Computed values

1. orthorhombic CsErZnSe3 (Cmcm, No. 63), manganese-on-zinc substitution (Mn(Zn)): r²SCAN+rVV10 with HSE06 band edges (remark: 4f levels left out) (0/+) charge transition level above the VBM 0.12 eV, (0/+) charge transition level below the CBM 2.92 eV, (-/0) charge transition level above the VBM 2.78 eV, (-/0) charge transition level below the CBM 0.27 eV